{"formula": "C10H15N3O5", "sg": "P21", "xc": "r2SCAN+rVV10", "mean electron effective mass [m_e]": 13.00}
{"formula": "Na2NpCl6", "sg": "P4_2/mnm", "xc": "r2SCAN+rVV10", "mean electron effective mass [m_e]": 29.00}